Simulation summary

| Compound | Symmetry | Case | observed | Functional | Remark | Result |
|---|---|---|---|---|---|---|
| Zr2HfSe6 | #163 | - | - | optB86b-vdW | - | m_e* 0.46 m0 |
| W4VGe3 | #140 | +1.5% biaxial strain in the (001) plane | - | r2SCAN | - | a-axis lattice constant 9.973 Å; c-axis lattice parameter 4.835 Å; D_calc 13.87 g/cm³; mean NN distance 2.568 Å; minimum first-shell coordination distance d_min of V 2.417 Å; maximum distance from V to its first-shell neighbors 2.592 Å |
| Ni5GaSe2 | I4/mmm | -2% biaxial strain in the (001) plane | - | vdW-DF-cx | - | computed VBM–CBM gap 0.00 eV |
| MoCr4Al | F-43m | - | - | PBEsol | - | V/N 12.5 Å³ per atom |
| MoV2C2 | #36 | on the lattice of V2CrC2 | - | r2SCAN | - | density of electronic states g(E) within roughly 0.2 eV on either side of the Fermi level 0.519 states/eV per atom |
| VLi3SSe3 | #160 | - | - | MS-B86bl | - | m_e* 2.52 m0 |
| Ge6SSe2Te3 | C2/m | at 1 GPa | - | LDA | - | computed VBM–CBM gap 0.17 eV |
| Ti2CrIr2CuGa2 | Fmm2 | - | - | BEEF-vdW | doubtful: it includes the strain energy of another functional's geometry | energy relative to the P-4m2 ordering with 100% unlike pairs 69.33 meV atom⁻¹ |
| 1T-platinum(IV) sulfide | - | +3.38% shear strain between [1-100] and [0001] | unstrained PtS2 (P-3m1): band gap 0.95 eV | HSE06+D3 | - | computed VBM–CBM gap 1.28 eV |
| SnPbMgSe3 | #156 | on the lattice of MgPbSnS3 | - | r2SCAN | - | density of electronic states g(E) within roughly 0.2 eV on either side of the Fermi level 0.034 states/eV per atom; Hill-averaged shear modulus G_H 37.60 GPa; Young's modulus E in the Hill approximation 99.06 GPa; elastic tensor component C11 133.6 GPa; elastic tensor component C12 56.50 GPa; elastic tensor component C13 77.35 GPa |
| Cs2O8IBr | #119 | - | - | MACE-MPA-0+D3(BJ) (machine-learned potential) | - | V/N 22.2 Å³ per atom |
| NiPd3Fe2 | #12 | - | - | AM05 | - | magnetization M 1.29 Bohr magnetons per atom |
| Ge5Si4C | #44 | +3% biaxial strain in the (001) plane, other dimensions held | - | PBEsol | - | density of electronic states g(E) within roughly 0.2 eV on either side of the Fermi level 0.092 states/eV per atom; strain energy 20.87 meV atom⁻¹; average in-plane stress (tensile positive) 5.539 GPa |
| Pd9Fe2Mg | #139 | I4/mmm order with 67% unlike pairs | - | EAM (force field) | - | B_0 178 GPa |
| Rh4Sb4SeS3 | #146 | - | - | SevenNet-0 (machine-learned potential) | - | softest optical mode frequency at q = 0 (negative if unstable) 62.09 cm^-1 |
| PtMn2Ti | #123 | spins parallel | - | PBEsol | - | computed VBM–CBM gap 0.00 eV |